A surface W atom (bonded to 10 W, and to C of the adsorbate; 0.1 Å above the adsorbate-free surface's top heavy atom; one of 4 alike) beside reacted tricarbonyl(1,3-cyclohexadiene)ruthenium (split into C8H8O2Ru (on W) and CO (on W)) on uncovered (110) face of tungsten (surface coverage 0.88 nm⁻²) was studied in r2SCAN on r2SCAN+rVV10 geometries (remark: other products may be lower), where its atoms-in-molecules (AIM) charge on W in the ground state equals 0.26 e, its final-state Bader charge of W, including the core-hole charge equals -0.34 e and its difference between the highest and lowest initial-state W 4f7/2 shifts of like atoms equals 0.12 eV.